- one Br atom on free-standing monolayer h-BN with a four-atom hole (one N and its three neighbours) whose 6 rim atoms are replaced by O, at its landing site: rev-vdW-DF2 on r2SCAN+rVV10 geometries net spin moment 1 μB
- Si dangling bond (backed by two O and one Ge) with added OH near the interface of SiO2 on Ge(001), 1.1 Å deep in a-SiO$_{2}$, measured from interface 2: HSE06 hybrid DFT (remark: one site in one model) net spin moment (charge state 0) 0.00 μB
- adatom of H on free-standing monolayer MoS2 (2H) under 4% biaxial tension: HSE06 hybrid DFT (remark: such sites, shapes and spins missed their lab check) net spin moment (charge +1) 0.0 μB, distance from the H atom to its nearest neighbour, S (charge +1) 1.35 Å, height of the H atom above the sheet's outer atomic plane (charge +1) 1.25 Å, Bader charge of the H atom (charge +1) 0.10 e
- Ti substituting for In, with extra H, close to the interface of amorphous Al$_{2}$O$_{3}$ with bixbyite-type In$_{2}$O$_{3}$(001), 3.7 Å inside the bixbyite In$_{2}$O$_{3}$ layer, measured from interface 1: HSE06 hybrid DFT (remark: one site in one model) net spin moment (charge state +1) 1 μB, largest Hirshfeld spin of one atom, on Ti (charge state +1) 0.89 μB
- one H2 molecule on free-standing pristine monolayer 1H-MoSe2, at the bottom of the physisorption potential well: r2SCAN+rVV10 net spin moment 0.00 μB
- one Mg interstitial in hydrogenated amorphous silicon carbide, a-SiC:H, at 42% H, charge state 0, ground-state site in each structural model, averaged over models: r2SCAN meta-GGA (remark: the glass is a bond-switching model) net spin moment 0 μB
- interstitial O atom in the vicinity of the a-Al$_{2}$O$_{3}$/a-InGaZn$_{4}$O$_{7}$ interface, 7.0 Å into the amorphous InGaZn4O7 from interface 2, bonded to 1 In + 3 Zn at charge +2, bonded to 1 Ga + 2 In + 1 Zn at charge -2: HSE06 hybrid DFT (remark: one site in one model; the defect moves or rebonds away from this site) net spin moment (charge state +2) 0.00 μB, length of the O atom's shortest bond, to Zn (charge state +2) 1.952 Å, intrinsic atomic orbital (IAO) charge of the O atom (charge state +2) -1.24 e
- SH_Te defect in free-standing single-layer 2H-MoTe$_{2}$: HSE06 hybrid DFT (remark: such sites, shapes and spins missed their lab check) net spin moment (charge +1) 0.0 μB, net spin moment (charge 0) 1 μB